Calculated properties

Task: estimate the ωB97X-D3(BJ) result for the ZrCl4 + Si2Cl6 → Zr(SiCl3)Cl3 + SiCl4 silylation transition state in the gas phase (singlet pathway).
Answer: breaking Zr–Cl bond length 2.74 Å, Mayer bond order of the scissile zirconium–chlorine bond 0.36, r_Si–Si (bond being broken) 2.72 Å, Mayer bond order (MBO) of the Si–Si bond being broken 0.49, Zr···Si separation in the nascent bond 2.95 Å and Mayer bond order of the forming Zr-Si bond 0.34

Task: estimate the ωB97X-D3(BJ) result for the initial complex formed between Zr(OH)2Cl2 and H2O in the gas phase before protolytic cleavage to Zr(OH)3Cl and HCl (multiplicity = 1).
Answer: length of the Zr–Cl bond that is cleaved in the reaction 2.41 Å, MBO(Zr–Cl) for the bond broken during the reaction 0.88, length of the H–O bond that is cleaved in the reaction 0.97 Å, MBO(H–O) for the bond broken during the reaction 0.95, d(Zr–O) for the bond formed by the reaction 2.38 Å and Zr-O MBO (bond formed on reaction) 0.30